- Au₆InSn [Cmmm, orthorhombic], +0.75% shear strain between [100] and [010]: r2SCAN-L density of states within about 0.2 eV of the Fermi energy 0.357 states/eV per atom
- BaNbO3 [Pm-3m], at 12 GPa: r2SCAN density of states within about 0.2 eV of the Fermi energy 0.232 states/eV per atom, G_Hill 116.8 GPa, Hill-averaged Young's modulus 300.9 GPa, elastic modulus C11 448.2 GPa, elastic modulus C12 131.4 GPa, elastic modulus C44 95.05 GPa
- μ-Nb₆Ni₇: HSE03 average volume per atom 13.6 Å^3/atom
- Rb2LaReN4 [I-4]: PBEsol average volume per atom 21.0 Å^3/atom